First-principles data

We ran r2SCAN shifted to the HSE06 gap on SrAg(HF2)F4 [P-1, triclinic] and found that its onset of direct absorption at 1 per μm is 4.05 eV, its computed onset above band gap is 0.11 eV, its onset of direct absorption at 10 per μm is 4.87 eV, its direct absorption at 589 nm is 0.00 per μm and its efficiency of an ideal solar cell 0.5 μm thick by direct absorption is 0.0 %.
We ran r2SCAN+rVV10 shifted to the HSE06 gap on PuBr3-type NdBr3 (remark: 4f levels left out) and found that its onset of direct absorption at 1 per μm is 4.43 eV, its computed onset above band gap is 0.77 eV, its onset of direct absorption at 10 per μm is 4.89 eV, its direct absorption at 589 nm is 0.00 per μm and its efficiency of an ideal solar cell 0.5 μm thick by direct absorption is 0.0 %.
When GeO2 [Cc] is calculated with r2SCAN shifted to the HSE06 gap, the onset of direct absorption at 1 per μm is 6.06 eV, the computed onset above band gap is 0.51 eV, the onset of direct absorption at 10 per μm is 6.42 eV, the direct absorption at 589 nm is 0.00 per μm and the efficiency of an ideal solar cell 0.5 μm thick by direct absorption is 0.0 %.
When C6H2O2F4 [P21/c] is calculated with r2SCAN+rVV10 shifted to the HSE06 gap, the onset of direct absorption at 1 per μm is 5.54 eV, the computed onset above band gap is 1.27 eV, the onset of direct absorption at 10 per μm is 5.58 eV, the direct absorption at 589 nm is 0.00 per μm and the efficiency of an ideal solar cell 0.5 μm thick by direct absorption is 0.0 %.
We ran r2SCAN+rVV10 shifted to the HSE06 gap on Na5OI2Br [Immm, orthorhombic] and found that its onset of direct absorption at 1 per μm is 3.66 eV, its computed onset above band gap is 0.11 eV, its onset of direct absorption at 10 per μm is 5.57 eV, its direct absorption at 589 nm is 0.00 per μm and its efficiency of an ideal solar cell 0.5 μm thick by direct absorption is 0.7 %.
We ran r2SCAN+rVV10 shifted to the HSE06 gap on C8H24F6N2Tc [R-3, rhombohedral] and found that its onset of direct absorption at 1 per μm is 7.42 eV, its computed onset above band gap is 2.87 eV, its onset of direct absorption at 10 per μm is 7.57 eV, its direct absorption at 589 nm is 0.00 per μm and its efficiency of an ideal solar cell 0.5 μm thick by direct absorption is 0.0 %.
When SrCaMnF6 [P312, trigonal] is calculated with r2SCAN+U shifted to the HSE06 gap, the onset of direct absorption at 1 per μm is 6.97 eV, the computed onset above band gap is 1.61 eV, the onset of direct absorption at 10 per μm is 8.86 eV, the direct absorption at 589 nm is 0.00 per μm and the efficiency of an ideal solar cell 0.5 μm thick by direct absorption is 0.0 %.
When C13H13F2IN2 [P-1] is calculated with r2SCAN+rVV10 shifted to the HSE06 gap, the onset of direct absorption at 1 per μm is 4.44 eV, the computed onset above band gap is 0.24 eV, the onset of direct absorption at 10 per μm is 4.59 eV, the direct absorption at 589 nm is 0.00 per μm and the efficiency of an ideal solar cell 0.5 μm thick by direct absorption is 0.0 %.
When Bi2(AsO5)(OH) [Cm, monoclinic] is calculated with r2SCAN shifted to the HSE06 gap + spin-orbit coupling, the onset of direct absorption at 1 per μm is 4.17 eV, the computed onset above band gap is 1.08 eV, the onset of direct absorption at 10 per μm is 4.53 eV, the direct absorption at 589 nm is 0.00 per μm and the efficiency of an ideal solar cell 0.5 μm thick by direct absorption is 0.0 %.
When SrCa3Se4 [Cmmm] is calculated with r2SCAN+rVV10 shifted to the HSE06 gap, the onset of direct absorption at 1 per μm is 3.79 eV, the computed onset above band gap is 0.82 eV, the onset of direct absorption at 10 per μm is 3.93 eV, the direct absorption at 589 nm is 0.00 per μm and the efficiency of an ideal solar cell 0.5 μm thick by direct absorption is 0.3 %.
We ran r2SCAN shifted to the HSE06 gap on PbPdSi(P2O7)2 [P21/m] and found that its onset of direct absorption at 1 per μm is 5.24 eV, its computed onset above band gap is 1.22 eV, its onset of direct absorption at 10 per μm is 5.65 eV, its direct absorption at 589 nm is 0.00 per μm and its efficiency of an ideal solar cell 0.5 μm thick by direct absorption is 0.0 %.
When LiPuO4 [P21/c] is calculated with r2SCAN shifted to the HSE06 gap, the onset of direct absorption at 1 per μm is 3.38 eV, the computed onset above band gap is 0.18 eV, the onset of direct absorption at 10 per μm is 3.53 eV, the direct absorption at 589 nm is 0.00 per μm and the efficiency of an ideal solar cell 0.5 μm thick by direct absorption is 1.8 %.